- hydrogenated amorphous silicon carbon nitride (SiCN:H) with 39 at.% H (model composition Si36N22C28H54), reaction Si-CH3 + H2O → Si-OH + CH4 of one molecule with one Si-CH3 bond, TS for breaking one 1.86 Å Si-C bond singled out for low TS energy, attacked Si center bearing 3 N and 1 C, outgoing C attached to 3 H and 1 Si with its other bonds 109°, 112° and 113° from the one that breaks: r2SCAN+rVV10 (remark: the glass is a bond-switching model) net atomic charge on the attacked Si (Bader) 3.06 e, leaving C Bader charge -0.57 e, Bader charge of the molecule-derived O -1.40 e, QTAIM charge of the transferred H atom 0.45 e
- hydrogenated amorphous silicon-carbon alloy (a-SiC:H) with 42 at.% H (model composition Si40C44H60), reaction Si-Si + H2O → Si-OH + H-Si of one molecule with one Si-Si bond, at one 2.39 Å bond picked for a low transition state, with the attacked Si bonded to 2 C and 2 Si, and the leaving Si to 1 H, 2 C and 1 Si at angles of 98°, 116° and 116° to the bond, in the product: r2SCAN+rVV10 (remark: the glass is a bond-switching model) net atomic charge on the attacked Si (Bader) 2.23 e, leaving Si Bader charge 2.72 e, Bader charge of the molecule-derived O -1.43 e, QTAIM charge of the transferred H atom -0.68 e
- porous carbon-doped oxide (SiCOH) with a methyl-to-silicon ratio of 2:3 (Si27C18O45H54 supercell), reaction Si-CH3 + NH3 → Si-NH2 + CH4 of one molecule with one Si-CH3 bond, at one 1.84 Å bond picked for a low transition state and for a low product, with the attacked Si bonded to 3 O and 1 C, and the leaving C to 3 H and 1 Si at angles of 111°, 111° and 111° to the bond, at the transition state: r2SCAN+rVV10 (remark: the glass is a bond-switching model) net atomic charge on the attacked Si (Bader) 3.17 e, leaving C Bader charge -0.43 e, Bader charge of the molecule-derived N -1.53 e, QTAIM charge of the transferred H atom 0.50 e
- FSG (SiOF) with 7 at.% F (modeled as Si36F8O68), reaction Si-F + HBr → Si-Br + HF of one molecule with one Si-F bond, at one 1.58 Å bond picked as typical, with the attacked Si bonded to F at 1.58, O at 1.60, O at 1.60 and O at 1.63 Å, and the leaving F to 1 Si, with the molecule beside it, before it reacts: r2SCAN+rVV10 (remark: the glass is a bond-switching model) net atomic charge on the attacked Si (Bader) 3.27 e, leaving F Bader charge -0.85 e, Bader charge of the molecule-derived Br -0.15 e, QTAIM charge of the transferred H atom 0.19 e